harmonic transition-state theory on rev-vdW-DF2 predicts that CH3CHO* → CH2CHO* + H* on Ru(0001) (remark: this method missed its lab check on barriers) has a lg(k_fwd/s⁻¹) at 200 °C of 11.9, a lg(k_fwd/s⁻¹) at 300 °C of 12.1, a lg(k_fwd/s⁻¹) at 400 °C of 12.2, a base-10 logarithm of the per-site reverse rate constant in s⁻¹ at 300 °C and unit coverages of 6.9 and a log10 of the probability of reaction per surface impingement from the gas at 300 °C of 0.0.